Calculated properties

[DD-PBE0 on HSE06 geometries] HfZrO4 in Pc, Si on Hf's site next to interstitial H, polar orthorhombic phase, Hf and Zr in alternate (001) planes, charge 0, spin 1/2, about C1 symmetry, nucleus: O with 1 Si at 1.66 Å and 2 Zr at 2.10 to 2.28 Å, 1.66 Å from the atom with the most spin (remark: this charge is never the stable one): isotropic ¹⁷O hyperfine coupling a = -39.0 MHz, axial ¹⁷O hyperfine coupling b (A∥ = a + 2b) = -9.12 MHz, quadrupole coupling eQVzz/h of ¹⁷O = -3.34 MHz, net spin on the atom (in its Voronoi cell) = 0.054 electrons
[binary-encounter-Bethe (BEB) theory on G0W0 levels//ωB97X-D3(BJ)] gaseous MoO(NH2), name: amidooxomolybdenum (remark: not checked against measurements): peak total electron-impact ionization cross section = 10.1 Å², electron energy at the peak of the ionization cross section = 76 eV
[PBEsol on HSE06 geometries] θ-Al2O3, fluorine–fluorine complex (F_{O}–F_{O}), charge +1, spin 1/2, on the O site with 3 Al at a mean 1.83 Å and the O site with 3 Al at a mean 1.79 Å, about C1 symmetry, nucleus: O with 3 Al at 1.75 to 1.86 Å, 3.39 Å from the atom with the most spin (remark: this charge is never the stable one): isotropic ¹⁷O hyperfine coupling a = -69.0 MHz, axial ¹⁷O hyperfine coupling b (A∥ = a + 2b) = -6.41 MHz, quadrupole coupling eQVzz/h of ¹⁷O = 2.89 MHz, net spin on the atom (in its Voronoi cell) = 0.056 electrons
[rev-vdW-DF2] COOH coadsorbed with acac on Mo(110) (acac preadsorbed at 2.3 nm⁻²), 1.75 nm² cell, acac: acetylacetonate (remark: the layer has a lower arrangement that the search missed): net Bader charge on the adsorbate = -0.86 e, work function change on adsorption = -0.14 eV, highest harmonic wavenumber of the adsorbate = 3481 cm-1